tetragonal Hg4SSeTe2 in I-42m, No. 121 (uniaxial [110] strain of -1.2%) was studied in r2SCAN, where its mean transverse strain ε_trans equals 0.433 %.
tetragonal Hf2WPd in P4/mmm, No. 123 (uniaxial [110] strain of +3%) was studied in r2SCAN, where its mean transverse strain ε_trans equals -0.919 %.
Within r2SCAN, trigonal Cd2Hg4STe5 in P3m1, No. 156 (uniaxial [1-100] strain of +0.5%) is found to have a mean transverse strain ε_trans of -0.192 %.
calcite-type magnesium carbonate (uniaxial [1-100] strain of -3%) was studied in r2SCAN, where its mean transverse strain ε_trans equals 0.865 %.
Within r2SCAN+D3(BJ), trigonal Ta2Sn2S7Se in P3m1, No. 156 (uniaxial [11-20] strain of +0.75%) is found to have a mean transverse strain ε_trans of -0.178 %.
Within HSE06, trigonal Ga5AlP4As2 in P3m1, No. 156 (uniaxial [11-20] strain of -1%) is found to have a mean transverse strain ε_trans of 0.204 %.
Within r2SCAN, hexagonal tungsten monocarbide in P-6m2, No. 187 (uniaxial [0001] strain of +1.6%) is found to have a mean transverse strain ε_trans of -0.273 %.
rhombohedral indium gallium zinc oxide in R3m, No. 160 (uniaxial [11-20] strain of -4.5%) was studied in r2SCAN, where its mean transverse strain ε_trans equals 1.532 %.
Within HSE06, rhombohedral Y6WO12 in R-3, No. 148 (uniaxial [0001] strain of +2.4%) is found to have a mean transverse strain ε_trans of -0.619 %.
Within PBEsol, tetragonal BiSeO in I4/mmm, No. 139 (uniaxial [001] strain of +2%) is found to have a mean transverse strain ε_trans of -0.406 %.
Sc3InN4 in P4/mmm (+1% uniaxial strain along [001]) was studied in r2SCAN, where its mean transverse strain ε_trans equals -0.242 %.
Within r2SCAN, tetragonal Si5C3 in I-42m, No. 121 (uniaxial [001] strain of -1.5%) is found to have a mean transverse strain ε_trans of 0.390 %.
Within r2SCAN+rVV10, hexagonal boron nitride (uniaxial [1-100] strain of +1.2%) is found to have a mean transverse strain ε_trans of -0.145 %.
C16 Zr2Ni in I4/mcm, No. 140 (uniaxial [110] strain of +0.75%) was studied in r2SCAN, where its mean transverse strain ε_trans equals -0.352 %.
Within HSE06, rhombohedral ordered CdS0.2Te0.8 in R3m, No. 160 (uniaxial [1-100] strain of -0.8%) is found to have a mean transverse strain ε_trans of 0.263 %.
tetragonal Al3P2Sb in I-4m2, No. 119 (uniaxial [001] strain of +2%) was studied in r2SCAN, where its mean transverse strain ε_trans equals -0.625 %.